C substituting for Si close to the interface between SiO2 and 4H-SiC(11-20), 2.0 Å into the amorphous SiO2 from interface 2, at a site bonded to 1 C + 3 O; r2SCAN (remark: one site in one model; one charge is only metastable; not converged with the cell's size; the same calculation in HSE06 missed its lab check); defect level (0/-2) above EV of 4H-SiC: 2.66 eV